Computed values

Compound & Space group & Case & Functional & Result \\
\hline
Ti2NbVN4 & C2/m, monoclinic & under biaxial strain of +2.4% in the (001) plane & PBEsol & mean density of states in a window of roughly ±0.2 eV centred on E_F 0.474 states/eV per atom; E(ε) − E(0) 19.82 meV/atom; average of the two in-plane principal stresses (tension taken as positive) 13.77 GPa \\
WSnTe4 & P-6m2, hexagonal & - & rev-vdW-DF2 & mean density of states in a window of roughly ±0.2 eV centred on E_F 0.390 states/eV per atom \\